r2SCAN with HSE06 band edges predicts that a F atom occupying a S lattice site in CdBiS2Br [C2/m, #12] (crystallographic site 4i, (x, y, z) = (0.36, 0, 0.95)) has a zero-phonon transition energy for hole capture by the q = 0 defect of 2.20 eV, a lattice relaxation energy for hole capture by the 0 charge state of 1.03 eV, an avg. phonon energy (h⁺ capture at q = 0) of 17 meV, a S (Huang–Rhys, lower bound) for h⁺ capture at q = 0 of 59.8, a ΔEb (classical, nonradiative hole capture, q = 0) of 0.33 eV and a luminescence band maximum for radiative capture of a hole by the defect with charge 0 of 1.17 eV.
r2SCAN+rVV10 with HSE06 band edges gives an O atom occupying an As lattice site in Al3Ba3As5 [R-3c, #167] (reduced coordinates (0.63, 0, 0.25), position 18e) a zero-phonon transition energy for hole capture by the q = -1 defect of 1.20 eV, a lattice relaxation energy for hole capture by the -1 charge state of 0.55 eV, an avg. phonon energy (h⁺ capture at q = -1) of 30 meV, a S (Huang–Rhys, lower bound) for h⁺ capture at q = -1 of 18.4, a ΔEb (classical, nonradiative hole capture, q = -1) of 0.20 eV and a luminescence band maximum for radiative capture of a hole by the defect with charge -1 of 0.66 eV.